Calculated properties

- Sc15TaW16N48 (space group P1, triclinic): r²SCAN magnetic moment 0.00 μ_B/atom
- Sc5Se4 (space group I4/m): r²SCAN volume per atom 23.2 Å^3/atom
- InGeSe (space group R-3m, rhombohedral), neutral missing Se atom, Se-rich conditions: r²SCAN formation energy 2.62 eV
- Ba2Ag2Te3(001) surface (space group C2/m, monoclinic): r²SCAN γ_surf 0.37 J/m2
- Ge3TeSe2 (space group P-3m1, trigonal): GGA-PBEsol G-modulus 17 GPa, Young's modulus (Y) 43 GPa
- copper aluminium ditelluride (CuAlTe2) (space group I-42d, tetragonal): HSE calculated bandgap 2.26 eV [experiment: band gap 2.06 eV]
- chalcopyrite BeSnAs2 (space group I-42d), (110) surface: r²SCAN non-dissociative CH4 adsorption energy with the r2SCAN functional -0.08 eV
- Zr3Te2(001) surface (space group I4/mmm, tetragonal): r²SCAN CO adsorption energy (r2SCAN) -0.55 eV